DFT results

crystal; space group; system; functional; calculated smallest valence-to-conduction band gap at the same k-point [eV]
In2GaSe3; C2/m; -; DFT (PBE); 1.044
InAlO3; R3c; (0001) biaxial strain, ε = +1%; PBE0@PBE; 4.419